Simulation summary

## Ag2Cu2Pd5 (space group P-1, triclinic)
r2SCAN results
imaginary part of the dielectric constant due to interband transitions at 3 eV: 10
imaginary part of the dielectric constant due to interband transitions at 5 eV: 5.3

## Pd8PtBi2 (space group Immm)
r2SCAN results
imaginary part of the dielectric constant due to interband transitions at 0.5 eV: 111
imaginary part of the dielectric constant due to interband transitions at 0.75 eV: 77
imaginary part of the dielectric constant due to interband transitions at 1 eV: 56
imaginary part of the dielectric constant due to interband transitions at 1.25 eV: 41
imaginary part of the dielectric constant due to interband transitions at 1.5 eV: 33
imaginary part of the dielectric constant due to interband transitions at 2 eV: 20

## Ba2GaPd2 (space group Immm, orthorhombic)
r2SCAN results
imaginary part of the dielectric constant due to interband transitions at 0.5 eV: 59
imaginary part of the dielectric constant due to interband transitions at 0.75 eV: 43
imaginary part of the dielectric constant due to interband transitions at 1 eV: 30
imaginary part of the dielectric constant due to interband transitions at 1.25 eV: 21
imaginary part of the dielectric constant due to interband transitions at 1.5 eV: 16
imaginary part of the dielectric constant due to interband transitions at 2 eV: 13

## As2BaPd3 (space group C2/m, monoclinic)
r2SCAN results
imaginary part of the dielectric constant due to interband transitions at 0.5 eV: 68
imaginary part of the dielectric constant due to interband transitions at 0.75 eV: 45
imaginary part of the dielectric constant due to interband transitions at 1 eV: 36
imaginary part of the dielectric constant due to interband transitions at 1.25 eV: 25
imaginary part of the dielectric constant due to interband transitions at 1.5 eV: 16
imaginary part of the dielectric constant due to interband transitions at 2 eV: 10

## Au4ScYZn2 (space group R-3m, rhombohedral)
r2SCAN results
imaginary part of the dielectric constant due to interband transitions at 3 eV: 8.0
imaginary part of the dielectric constant due to interband transitions at 5 eV: 7.5

## RhScTi (space group P4/nmm, tetragonal)
r2SCAN results
imaginary part of the dielectric constant due to interband transitions at 3 eV: 12
imaginary part of the dielectric constant due to interband transitions at 5 eV: 9.9

## BiIn4Mg (space group Cmcm, orthorhombic)
r2SCAN results
imaginary part of the dielectric constant due to interband transitions at 0.5 eV: 220
imaginary part of the dielectric constant due to interband transitions at 0.75 eV: 130
imaginary part of the dielectric constant due to interband transitions at 1 eV: 77
imaginary part of the dielectric constant due to interband transitions at 1.25 eV: 51
imaginary part of the dielectric constant due to interband transitions at 1.5 eV: 36
imaginary part of the dielectric constant due to interband transitions at 2 eV: 22

## F5O2Zn2 (space group Cmmm, orthorhombic)
r2SCAN results
imaginary part of the dielectric constant due to interband transitions at 0.5 eV: 3.4
imaginary part of the dielectric constant due to interband transitions at 0.75 eV: 3.6
imaginary part of the dielectric constant due to interband transitions at 1 eV: 1.4
imaginary part of the dielectric constant due to interband transitions at 1.25 eV: 1.8
imaginary part of the dielectric constant due to interband transitions at 1.5 eV: 3.2
imaginary part of the dielectric constant due to interband transitions at 2 eV: 1.1